DFT results

Crystal  Space group  System  experimental value  Method  Remark  Total magnetic moment per atom [μB per atom]
iron chromium oxide FeCr2O4  Fd-3m  +2% axial strain in the [110] direction  unstrained FeCr2O4 (spinel, Fd-3m): saturation moment per atom = 0.11 μB  PBEsol  -  0.29
Ru-Co compound RuCo3  Pm-3m  -  -  PBE  -  0.90
potassium manganese oxide K3Mn6O13  C2/m  -  -  PBE+U  -  0.86
beta-MnO2  P4_2/mnm  -  -  PBEsol  not the ground state  1.00
Fe-Co-Pd compound Fe4Co3Pd  Im-3m  uniaxial ε_[111] = +3%, ε⊥ = 0  -  LDA  -  2.03
Mn-Fe-Pt compound Mn2Fe3Pt3  Pmm2  at the lattice parameters of Mn2Fe3Co3  -  PBEsol  -  0.21
MnF2  P42/mnm  on the lattice of NiF2  -  PBEsol  -  0.00
RuCo2Cu  Cm  +3% biaxial strain in the (100) plane, other dimensions held  -  LDA  -  0.82